Calculations on In15Sn4Bi (space group P4/mmm) with r2SCAN yield a computed electronic band gap Eg with SOC included of 0.00 eV.
With r2SCAN, we obtain for LaNi2Ge3 (space group I4/mmm, No. 139) an E_f of -0.56 eV atom⁻¹.
Calculations on D03 Fe3Ni with r2SCAN with spin–orbit coupling yield a spin-only magnetisation of 2.36 T.
Calculations on Al6C3N2 (space group R-3m, No. 166) with r2SCAN yield an optical dielectric constant (real part, 633 nm) of 6.9 and an Im(ε) at 633 nm of 0.21.